crystal  symmetry  case  functional  result
Ge2MnSe4  #166  external pressure of 1 GPa  r2SCAN+rVV10  largest spin moment on one atom 3.924 μB
Nb2VC3  P-3m1  -  PBEsol  bulk modulus 318 GPa
dhcp palladium  #194  uniaxial strain ∥ [11-20]: +0.8%  GFN1-xTB (tight binding)  energy relative to the unstrained cell -0.100 meV/atom; uniaxial stress, positive in tension 0.143 GPa
Al3As3Si3SeS2  #157  -  PET-OMat-S+D3(BJ) (machine-learned potential)  shear modulus (Hill average) 24.84 GPa; Young's modulus (Hill average) 60.86 GPa; highest zone-centre vibration of the computed cell 501.0 cm⁻¹; energy of mixing from AlAsSiS and AlAsSiSe in the P3m1 structure -1.781 meV/atom; Poisson's ratio (Hill average) 0.225